Computed values

Q: What does HSE give for the (10-11) face of VW8Mo4 (R-3m, no. 166) (d_slab = 11.4 Å)?
A: The calculated band gap is 0.00 eV.

Task: estimate the GGA-PBEsol result for the (010) surface of La6P5S (C2/m) (6.3 Å film).
Answer: calculated band gap 0.00 eV

Q: What does HSE give for the (100) face of La2SbTe3 (P4/nmm, no. 129) (d_slab = 4.4 Å)?
A: The calculated band gap is 0.00 eV.

Task: estimate the BEEF-vdW result for a free-standing 2D crystal of ZrSn2PtSe8 (C2, no. 5) (N = 2 layers).
Answer: calculated band gap 0.91 eV